crystal; system; theory; distance from the Pb atom to its nearest neighbour, Te (charge +2) [Å]; displacement of the Pb atom from the lattice site (charge +2) [Å]; distance from the Pb atom to its nearest neighbour, Te (charge +1) [Å]; displacement of the Pb atom from the lattice site (charge +1) [Å]; distance from the Pb atom to its nearest neighbour, Te (charge 0) [Å]; displacement of the Pb atom from the lattice site (charge 0) [Å]
cubic ZnTe; Pb_Zn defect; hybrid DFT (HSE06); 2.84; 0.12; 2.92; 0.09; 2.97; 0.35